Simulation summary

beta-gallium sesquioxide, Ti–vacancy complex (Ti_{Ga}–Va_{Ga}), charge 0, spin 1, on the Ga site with 4 O at a mean 1.84 Å and the Ga site with 4 O at a mean 1.84 Å, about C2h symmetry
functional: HSE06 hybrid DFT
total spin-up minus spin-down population of the Ga atoms: -0.03 electrons
total spin-up minus spin-down population of the O atoms: 2.03 electrons
total spin-up minus spin-down population of the Ti atoms: 0.00 electrons